{"formula": "diamond cubic Si", "sg": "Fd-3m", "case": "Au on Si's site next to interstitial H, charge -1, C1 but nearly Cs symmetry, local vibrational mode: the only one, mainly a stretch of Au-H", "xc": "r2SCAN", "share of the mode's kinetic energy (on the defect's H)": 1, "angle of the motion from a ⟨111⟩ direction (for the defect's H) [degrees]": 3}
{"formula": "hydroxylated monoclinic HfO2(-111), with 2.3 terminal OH and 2.3 bridging OH per nm²", "case": "loss peak (mostly the O-H stretch of OH bonded to Hf) in the infrared difference spectrum (after less before, reacting groups only, field normal to the surface, 20 cm-1 line width) of the step O-H* + SiMe2(NMe2)2 → O-SiMe2(NMe2)* + HNMe2, 1.3 nm² cell", "xc": "r2SCAN+rVV10", "remark": "not checked against measurements; the product may have lower forms", "infrared intensity lost (per cell, as that of one line of the same height) [km/mol]": 13}
{"formula": "clean Ru(0001)", "case": "full inhibitor layer of 1,3-dimethylimidazol-2-ylidene (bound by IMe → C5H7N2* + ½ H2), 3.8 molecules per nm² in a 1.57 nm² surface cell", "xc": "r2SCAN+rVV10", "work function [eV]": 1.95}
{"formula": "native-oxide model for ruthenium consisting of a disordered RuO2 layer on Ru(0001) with 3.8 OH per square nanometre", "case": "HfCl4 adsorbed on a full inhibitor layer of acetylacetone (enol) (bound by Hacac + OH* → C5H7O2* + H2O; 2.5 per nm²), less one molecule per cell,, 1.57 nm² surface unit cell", "xc": "r2SCAN+rVV10", "remark": "not checked against measurements; one patch of a glass that a learned potential made", "molecular adsorption energy (negative if bound) [eV]": -2.19}
{"formula": "the gas-phase dissociative ionization e⁻ + MnCpF → MnF + Cp⁺ + 2 e⁻", "xc": "B2GP-PLYP-D3(BJ)//ωB97X-D3(BJ)", "remark": "not checked against measurements", "thermochemical threshold energy at 0 K [eV]": 11.48}
{"formula": "aqueous cleavage of the Si-C bond of Si(OH)3-CH=CH2 (a cluster model of a low-k film, as made or after a plasma) by water", "case": "adduct-free direct route in pure H₂O, 3 explicit waters in addition to the reactants", "xc": "LC-ωPBE-D3(BJ)/SMD//B3LYP-D4", "remark": "this method missed its lab check; a lower path may exist", "Gibbs energy barrier at 25 °C (largest rise from the reactants or any minimum reached first) [kJ/mol]": 166.9, "log10 of the Eyring rate per bond in s⁻¹ (25 °C, in pure water)": -16.4}
{"formula": "one added water molecule (whole or as two hydroxyls) in amorphous Ga-Zn oxide (Ga:Zn = 2:1)", "case": "at a site beside a void where it rests at charge 0 as two hydroxyls, with O bonded to Ga at 1.87 Å, Zn at 2.12 Å, and O bonded to Ga at 1.92 Å, Zn at 2.05 Å, Zn at 2.16 Å", "xc": "HISS", "remark": "a learned potential made the glass; not checked against measurements, and a related check on crystals missed; one site in one model; includes a lasting rearrangement of the glass", "energy as two hydroxyls less that as the whole molecule [eV]": -0.33}
{"formula": "polar orthorhombic (Pca21) Hf0.5Zr0.5O2 with Sc on 6.25% of the cation sites and compensating vacancies on 1.56% of the O sites", "case": "(111) film at 0% biaxial strain, one quasi-random Hf15Zr15Sc2O63 cell, uniform polarization reversal with the polar and spacer layers swapping roles", "xc": "HSE06 on r2SCAN+rVV10 geometries", "calculated band gap (at the transition state) [eV]": 5.44}